| Compound | System | Method | Remark | Result |
|---|---|---|---|---|
| adsorbed SiF3CH3 on the Si-terminated (011) facet of PtSi (axes chosen so that b < a < c) | - | rev-vdW-DF2 | this method missed its lab check on binding energies | harmonic free energy of adsorption at 10 Pa (200 °C) 0.84 eV; harmonic free energy of adsorption at 10 Pa (300 °C) 1.06 eV; harmonic free energy of adsorption at 10 Pa (400 °C) 1.28 eV |
| AlH2Cp adsorbed on Al/Ir-terminated IrAl(110) | - | rev-vdW-DF2 | this method missed its lab check on binding energies; a bond is so stretched that an adsorbate may be little more than its pieces | harmonic free energy of adsorption at 10 Pa (200 °C) -2.54 eV; harmonic free energy of adsorption at 10 Pa (300 °C) -2.22 eV; harmonic free energy of adsorption at 10 Pa (400 °C) -1.91 eV |
| otherwise H-passivated Ge(110) surface | reaction NH3(g) → NH2* + H* (dissociative adsorption) at two bonded surface atoms (bare Ge and bare Ge), surface cell area 1.36 nm² | r2SCAN+rVV10 | - | N-Ge distance at the transition state (a bond that the reaction forms) 1.95 Å; H-Ge distance at the transition state (a bond that the reaction forms) 1.75 Å; N-H distance at the transition state (a bond that the reaction breaks) 1.55 Å; lower bound on the transition state's imaginary frequency 1224 cm-1 |
| a 3-atom Ru cluster on Co(0001) | lowest form found, unreacted with the surface | RPBE | the same calculation in r2SCAN+rVV10 missed its lab check; its magnetic state differs between methods | binding energy per atom against isolated adatoms (positive if bound) 0.35 eV; energy to detach one atom as an isolated adatom 0.72 eV; energy per atom relative to the bulk metal 1.44 eV; binding energy per atom against free atoms (positive if bound) 4.53 eV |
| MoSi2 | step along [1-10] on the (110) surface, C11b structure, unreconstructed, one layer high, from the vicinal (2 2 -1) surface with terraces 15.6 Å wide, third lowest-energy edge termination in PBEsol at midway chemical potentials, whose least coordinated atom is Mo with 5 neighbours, with 1 fewer Si atom per period than the crystal and its terraces would have | r2SCAN+rVV10 on rescaled PBEsol geometries | this method missed its lab check; run without spin, though a magnetic state lies lower | step formation energy per period (chemical potentials midway between the pure elements' limits) 1406 meV; step formation energy per length (chemical potentials midway between the pure elements' limits) 310.8 meV/Å; step formation energy per period (Mo-rich, at pure Mo's chemical potential) 1039 meV; step formation energy per period (Si-rich, at pure Si's chemical potential) 1773 meV |
| bare Ru(0001) slab | MoO2Cl2 adsorbed on a full inhibitor layer of 3-hexyne (bound by hexyne → C6H9* + ½ H2; 3.2 per nm²), less one molecule per cell,, 1.57 nm² surface unit cell | transition-state theory on optB88-vdW//r2SCAN+rVV10 | not checked against measurements; with estimated vibrations | log10 of the rate constant of molecular desorption in s⁻¹ (250 °C) 11.7; log10 of the rate constant of molecular desorption in s⁻¹ (400 °C) 12.8 |
| pristine RuAl(110) | surface Ru atom (bonded to 6 Al and 4 Ru, and to Si of the adsorbate; level with the adsorbate-free surface's top heavy atom) beside reacted SiCl4 (split into Cl2Si (on Ru) and 2 × Cl (on Al and Ru)), adsorbed at a surface density of 1.00 × 10¹⁴ per cm² | r2SCAN ΔSCF on r2SCAN+rVV10 geometries | its lab check passed, but had no case like this; its calibration, in a metal, may not carry over; other products may be lower | core-level Ru 3d5/2 binding energy (from the Fermi level, calibrated to one measured line) 279.05 eV |
| a-SiO2 with a surface OH coverage of 4.1 per nm² | reaction O-H* + Ru(EtCp)2 → O-Ru(EtCp)* + EtCpH (Ru(EtCp)2 = bis(ethylcyclopentadienyl)ruthenium) at a full inhibitor layer of (3-aminopropyl)triethoxysilane (bound by APTES + H* → SiC7H18NO2* + C2H6O; 1.4 per nm²), 1.45 nm² supercell, gas pressure 10 Pa | transition-state theory on ωB97M-V//r2SCAN+rVV10 | not checked against measurements; an unconfirmed saddle; one patch of a glass that a learned potential made; the separated products may be too high; the slab has a lower form; with estimated vibrations | log10 of the net rate per site in s⁻¹, ignoring competing reactions (150 °C) -27.5; log10 of the net rate per site in s⁻¹, ignoring competing reactions (250 °C) -22.9; log10 of the net rate per site in s⁻¹, ignoring competing reactions (350 °C) -19.7 |